Calculated properties

(100)-oriented Ag2KPSe4 surface [I-42m, tetragonal], 6.8 Å slab | MS0 | valence band maximum below the vacuum level 4.80 eV
La2CuZn4Ga3 [P-4m2] | r2SCAN | cell length a 4.309 angstrom | lattice parameter c 10.32 angstrom
Y4SiSe3 [I4/mmm], (100) surface, 5.7 Å film | r2SCAN | vacuum work function 2.99 eV
YPdNiIn [F-43m], (110) surface, 4.6 Å film | HSEsol+SOC | computed electronic band gap 0.00 eV